First-principles data

TiPtSi in F-43m
functional: evGW@r²SCAN
calculated smallest direct gap: 2.479 eV

Nb5Zn in Cmmm
functional: HSE06
remark: without LO-TO splitting
top optical phonon: 236 cm⁻¹

CmNi2 in Fd-3m
functional: PBEsol
remark: not the ground state
density: 13.73 g/cm³
mean distance to the nearest neighbour: 2.641 Å
lattice constant a: 7.064 Å
mean distance from the Ni site to its 6 nearest neighbours: 2.498 Å

YCu3P2 in P-3m1
functional: HSE06
density of states within about 0.2 eV of the Fermi level: 0.028 states/eV per atom
shear modulus (Hill average): 38.70 GPa
Young's modulus (Hill average): 104.3 GPa
elastic constant C11: 221.9 GPa
elastic constant C12: 82.44 GPa
elastic constant C13: 64.97 GPa

CaGeO3 perovskite in Pnma
functional: G0W0+BSE
refractive index at 589 nm with excitons: 1.956

ZrWN in P31m
functional: r²SCAN+rVV10
volume: 13.7 Å³ per atom

SnGeSi2O8 in Cmmm
functional: r2SCAN
remark: without LO-TO splitting
top optical phonon: 893 cm⁻¹

SnPtS3Se in Cm
functional: rVV10
remark: doubtful
mean electron mass: 0.44 electron masses